Calculated properties

tetragonal PdTe (palladium monotelluride) [#84] was studied in r2SCAN+rVV10, where its rigidity modulus equals 15 GPa and its modulus of elasticity in tension equals 41 GPa.